Calculated properties

Formula, Symmetry, System, Method, Result
rhombohedral CrTaC2, R-3m, "substitutional Mn on the Cr site, 14.3% Mn substitution", PBEsol+SOC, mean density of states in a window of roughly ±0.4 eV centred on E_F 0.553 states/eV per atom; total spin moment per cell 11.04 μ_B; maximum site-projected spin moment 2.064 μ_B; maximum absolute site-resolved orbital moment m_orb 0.020 μ_B
rhombohedral BaIrRh2In4, R-3m, -, PET-OMat-S (machine-learned potential), atomic volume 23.1 Å3/atom